crystal; system; method; remark; BDE at 0 K [eV]
dissociation of RhI4 into RhI3 and I in the gas phase; -; PBE0-D3(BJ)//ωB97X-D3(BJ); "not checked against measurements; a ground state's spin is unsure"; 1.55
gas-phase dissociation SiPhCl3 → SiPhCl2 + Cl; -; PBE0-D3(BJ)//ωB97X-D3(BJ); not checked against measurements; 4.62
the gas-phase dissociation C2F6 → CF3 + CF3; parent molecule: hexafluoroethane; B2GP-PLYP-D3(BJ)//ωB97X-D3(BJ); not checked against measurements; 3.99
dissociation of CH2FCHF into CH2FCF and H in the gas phase; parent molecule: 1,2-difluoroethyl radical; r2SCAN-D4//ωB97X-D3(BJ); not checked against measurements; 4.06
gas-phase dissociation AlCl2(OPh) → AlCl(OPh) + Cl; -; r2SCAN-D4//ωB97X-D3(BJ); not checked against measurements; 4.92
dissociation of WS3 into WS2 and S in the gas phase; -; PBE0-D3(BJ)//ωB97X-D3(BJ); "not checked against measurements; a ground state's spin is unsure"; 4.73
gas-phase dissociation Hf(SiMe3)Cl3 → Hf(SiMe3)Cl2 + Cl; -; ωB97M-V//ωB97X-D3(BJ); not checked against measurements; 5.54
the gas-phase dissociation n-C3F7 → C3F6 + F; parent molecule: heptafluoropropyl radical; PBE0-D3(BJ)//ωB97X-D3(BJ); not checked against measurements; 2.55